Computed values

At the HSE06 level, Co₃Ni₂Pt₃ (#71) shows a D(E) averaged from about 0.2 eV below to about 0.2 eV above EF of 0.293 states/eV per atom, an electron spin polarization in an energy window around EF of -43.81 % and a largest local magnetic moment (spin contribution) of 2.334 μB.
At the PBEsol+SOC level, U2RuC2 (I4/mmm) shows a D(E) averaged from about 0.2 eV below to about 0.2 eV above EF of 1.953 states/eV per atom, a largest local magnetic moment (spin contribution) of 0.077 μB and a maximum absolute local orbital moment of 0.072 μB.
According to PBEsol, a (0001)-oriented film of Al₃Ti₄ (t ≈ 11 Å, outermost Al atoms replaced with Ga) has a D(E) averaged from about 0.2 eV below to about 0.2 eV above EF of 0.942 states/eV per atom, an electron spin polarization in an energy window around EF of 5.68 % and a largest local magnetic moment (spin contribution) of 0.217 μB.
According to LDA, Sc5In4Ga (P4/mmm) has a D(E) averaged from about 0.2 eV below to about 0.2 eV above EF of 0.913 states/eV per atom.
At the MS-PBEl level, NiSbTe(001) (#198) (slab thickness = 9.4 Å) shows a D(E) averaged from about 0.2 eV below to about 0.2 eV above EF of 0.464 states/eV per atom.
At the HSE06 level, La₂Mg₃Zn₃(112̄0) (#160) (slab thickness = 12.5 Å) shows a D(E) averaged from about 0.2 eV below to about 0.2 eV above EF of 0.479 states/eV per atom.
At the r2SCAN+SOC level, SbSc₂Se (#187) shows a D(E) averaged from about 0.2 eV below to about 0.2 eV above EF of 0.447 states/eV per atom and a mean magnitude of the group velocity on the Fermi surface of 4.317 10⁵ m/s.
At the HSE06 level, AgGaTe₂ (#160) shows a D(E) averaged from about 0.2 eV below to about 0.2 eV above EF of 0.103 states/eV per atom.